Calculated properties

| compound | system | theory | remark | solute trapping energy at the most stable trap site relative to an interstitial site in bulk Si, negative if trapped [eV] |
|---|---|---|---|---|
| interstitial O at the Σ3 (112)[1-10] symmetric tilt grain boundary in diamond-cubic Si | q = 0, areal solute density of 1 per 1.45 nm² | HSE06 | not checked against measurements | -0.80 |